First-principles data

Crystal  Symmetry  Method  Formation energy [eV atom⁻¹]
Sc2SiS  No. 166  r²SCAN+rVV10  -1.49